Calculated properties

According to r²SCAN, Gd₃Ca₄I₁₇ (space group Cm, No. 8) has a D_calc of 4.07 g cm⁻³, an energy relative to competing phases of 55 meV/atom and a cohesive energy of the solid of 3.43 eV atom⁻¹.
According to r2SCAN+D4, BOF (space group Pmn21) has a D_calc of 2.91 g cm⁻³.
At the PBE+U level, FeVO4 (space group Cmcm) shows a D_calc of 3.80 g cm⁻³. As measured, FeVO4 (P-1) has a density of 3.68 g/cm³.
At the r2SCAN+U level, PdMnF₆ (space group P2₁/c, No. 14) shows a D_calc of 4.40 g cm⁻³ and an energy relative to competing phases of 5 meV/atom.
At the r²SCAN level, Ni₃CoH (space group Pm-3m, No. 221) shows a D_calc of 8.73 g cm⁻³, an energy relative to competing phases of 75 meV/atom, a cohesive energy of the solid of 4.14 eV atom⁻¹ and a N(EF) of 0.58 per eV per atom.
According to r²SCAN, Pt₂LaGe₂ (space group I4/mmm, No. 139) has a D_calc of 11.39 g cm⁻³, an energy relative to competing phases of 115 meV/atom, a cohesive energy of the solid of 5.54 eV atom⁻¹ and a N(EF) of 0.52 per eV per atom.
At the r²SCAN level, CaK₂C₄ (space group P4₂/nnm, No. 134) shows a D_calc of 1.46 g cm⁻³ and a cohesive energy of the solid of 4.77 eV atom⁻¹.
At the r2SCAN+rVV10 level, ThAcS₃ (space group Pnma, No. 62) shows a D_calc of 7.36 g cm⁻³, an energy relative to competing phases of 34 meV/atom, a cohesive energy of the solid of 6.30 eV atom⁻¹ and a N(EF) of 0.37 per eV per atom.
At the r²SCAN level, Ce3Tl (space group Pm-3m) shows a D_calc of 8.79 g cm⁻³, an energy relative to competing phases of -19 meV/atom and a cohesive energy of the solid of 3.77 eV atom⁻¹.
According to r2SCAN+rVV10, K₂CsBr₃ (space group Cmcm, No. 63) has a D_calc of 2.59 g cm⁻³ and a cohesive energy of the solid of 3.07 eV atom⁻¹.
At the r²SCAN level, Cu₃SiTe₃ (space group R-3, No. 148) shows a D_calc of 4.95 g cm⁻³ and a cohesive energy of the solid of 3.20 eV atom⁻¹.
At the r2SCAN+U+rVV10 level, Cr₄K₃F₁₂ (space group R-3, No. 148) shows a D_calc of 3.41 g cm⁻³.
According to r2SCAN+rVV10, Cs3Fe2O4 (space group Immm) has a D_calc of 4.49 g cm⁻³ and a cohesive energy of the solid of 4.11 eV atom⁻¹.
At the r²SCAN level, CoFe₄MnSi₂ (space group R3m, No. 160) shows a D_calc of 7.37 g cm⁻³, an energy relative to competing phases of 55 meV/atom, a cohesive energy of the solid of 4.74 eV atom⁻¹ and a N(EF) of 0.56 per eV per atom.
At the r2SCAN+rVV10 level, TcTl₂Cl₆ (space group Fm-3m, No. 225) shows a D_calc of 5.20 g cm⁻³, an energy relative to competing phases of -119 meV/atom and a cohesive energy of the solid of 3.37 eV atom⁻¹.
According to GGA-PBE, PdSnF6 (space group R-3) has a D_calc of 4.53 g cm⁻³, an energy relative to competing phases of -46 meV/atom and a cohesive energy of the solid of 3.67 eV atom⁻¹.
At the r2SCAN+rVV10 level, Mn₃Y₂P₂O₂ (space group Cmcm, No. 63) shows a D_calc of 5.12 g cm⁻³, an energy relative to competing phases of 41 meV/atom, a cohesive energy of the solid of 5.49 eV atom⁻¹ and a N(EF) of 0.17 per eV per atom.
At the r2SCAN+U level, Sr2FeVO6 (space group Cmmm) shows a D_calc of 5.37 g cm⁻³ and an energy relative to competing phases of 71 meV/atom.
At the GGA-PBE level, Pt₂FeMn (space group Pmmm, No. 47) shows a D_calc of 14.58 g cm⁻³, an energy relative to competing phases of 15 meV/atom, a cohesive energy of the solid of 5.31 eV atom⁻¹ and a N(EF) of 0.54 per eV per atom.
According to GGA-PBEsol, CoBeB (space group Pmn21) has a D_calc of 5.29 g cm⁻³ and a N(EF) of 0.03 per eV per atom.
According to r²SCAN, HfCaSr₃O₆ (space group R-3c, No. 167) has a D_calc of 5.75 g cm⁻³, an energy relative to competing phases of 43 meV/atom and a cohesive energy of the solid of 6.09 eV atom⁻¹.
According to r²SCAN, PbKF₃ (space group R3c, No. 161) has a D_calc of 5.24 g cm⁻³, an energy relative to competing phases of 7 meV/atom and a cohesive energy of the solid of 3.96 eV atom⁻¹.
According to r²SCAN, MnVO4 (space group P21/c) has a D_calc of 4.93 g cm⁻³, a cohesive energy of the solid of 5.54 eV atom⁻¹ and a N(EF) of 0.138 per eV per atom.
According to r²SCAN, Nb₃Zr₂N₆ (space group Cm, No. 8) has a D_calc of 6.89 g cm⁻³, an energy relative to competing phases of 51 meV/atom, a cohesive energy of the solid of 6.87 eV atom⁻¹ and a N(EF) of 0.27 per eV per atom.